Simulation summary

[ωB97M-V//ωB97X-D3(BJ)] gas-phase dissociative ionization e⁻ + Rh(acac)(CO) → Rh(acac) + CO⁺ + 2 e⁻, acac: acetylacetonato (remark: not checked against measurements; a ground state's spin is unsure; spin-contaminated): minimum energy thermochemically required for the reaction at 0 K = 16.22 eV
[binary-encounter-Bethe (BEB) theory on Hartree-Fock orbitals with an ωB97M-V threshold] gaseous ZrCl4(py), name: tetrachloro(pyridine)zirconium (remark: not checked against measurements; Hartree-Fock's electronic state may differ from DFT's): total electron-impact ionization cross section Q_ion(100 eV) = 25.9 Å², total electron-impact ionization cross section Q_ion(200 eV) = 20.6 Å², total electron-impact ionization cross section Q_ion(500 eV) = 12.0 Å², total electron-impact ionization cross section Q_ion(1000 eV) = 7.29 Å²
[r2SCAN on PBEsol geometries] RuAl (Pm-3m, No. 221), site-exchange disorder, LRO parameter 0.51, ordered = 1, random = 0 (remark: run without spin, though such a defect may be magnetic): Fermi-level DOS per atom = 0.55 states/(eV atom), per-atom energy increase over the pristine crystal = 0.273 eV/atom
[ωB97M(2)//PBE0-D3(BJ)] gas-phase reaction SbI3 → SbI2 + I: bond dissociation enthalpy at 298 K = 199.9 kJ/mol
[a collision-limit estimate on CCSD(T)//PBE0-D3(BJ)] gas-phase reaction Nb(NtBu)(OH)3 → Nb(NtBu)(OH)2 + OH (remark: not checked against measurements): upper limit of log10 k∞ (k∞ in s⁻¹) at 200 °C = -34.6, upper limit of log10 k∞ (k∞ in s⁻¹) at 300 °C = -25.3, upper limit of log10 k∞ (k∞ in s⁻¹) at 400 °C = -18.7
[RPBE//r2SCAN+rVV10] Rh(111) with 1.0×10¹⁴ F/cm² on its terrace, etch step *Rh + *F → RhF(g) (the Rh is an adatom, and takes F from the terrace), 0.99 nm² surface cell (remark: not checked against measurements; its electronic state is in doubt; r2SCAN+rVV10's magnetism here may be an artefact; the open-shell product is less sure; the saddle may be that of another motion): maximum energy climb along the path through desorption, from any state to a later one = 2.84 eV
[r2SCAN+rVV10] 8-formula-unit perovskite SrHfO3 cell containing 1 N and 1 F in place of O atoms, most favorable arrangement found, P1 symmetry, no external stress (remark: not checked against measurements): effective coordination number of Hf = 5.9, maximum displacement d_max of Hf from its ideal site = 0.14 Å, maximum displacement d_max of O from its ideal site = 0.50 Å, maximum displacement d_max of N from its ideal site = 0.44 Å, maximum displacement d_max of F from its ideal site = 0.47 Å
[transition-state theory on RPBE//r2SCAN+rVV10] Ge(100)-(2×1), with one Cl on each dimer atom, etch step (*Ge)GeCl3 + Cl(g) → *Ge• + GeCl4(g) (Cl• breaking the last Ge-Ge back bond; once the site has reacted with 2 Cl2), 1.28 nm² cell (remark: r2SCAN+rVV10 missed its lab check on barriers; includes the strain of a crowded layer; semilocal DFT tends to lower or remove radicals' barriers): log10 of the first-order rate constant in s⁻¹ for reaction of the adsorbed reactant at 25 °C = 5.6
[r2SCAN+rVV10] Br/Pt(111) with 7.5 Br atoms nm⁻² adsorbed on the originally clean surface, reaction HBr(g) → Br(surface) + 1/2 H2(g), 0.80 nm² surface cell (remark: this method missed its lab check; a rebuilt layer, which a real surface needn't reach; r2SCAN+rVV10's magnetism here may be an artefact): ΔE_r averaged over coverage from 0 to this value = -0.93 eV
[PBE0-D3(BJ)//ωB97X-D3(BJ)] formation of the Rh(CO)⁺/Cl⁻ ion pair in electron collisions with free RhCl(CO) molecules (remark: not checked against measurements; a ground state's spin is unsure): minimum energy thermochemically required for the reaction at 0 K = 7.68 eV
[r2SCAN] sapphire (Al2O3), H_i–O_i complex, lowest-energy structure taken separately for each charge (remark: not checked against measurements): V_rel (q = +1, E_F = VBM) = 11.2 Å^3, trace of the relaxation volume tensor for q = +1, E_F at the CBM = 19.2 Å^3, slope of defect formation energy vs. (001) biaxial tensile strain, charge state +1, Fermi level at VBM = -227 meV/%, rate of change of the formation energy with uniaxial-stress tensile strain along [100], q = +1, Fermi energy at the valence band edge, lowest value over orientations = -135 meV/%, maximum strain derivative of the defect formation energy over orientations, uniaxial tension along [100], charge state +1, Fermi level at the VBM = -11 meV/%
[r2SCAN+rVV10] O adatom on a bare GaAs(110) slab, θ = 0.74 nm⁻² (remark: a bond of the surface opens): sum of the net atomic Bader charges over the adsorbate = -1.20 e, ΔE_vac on adsorption = 0.09 eV, absolute Hirshfeld spin moment of the adsorbate = 0.00 μB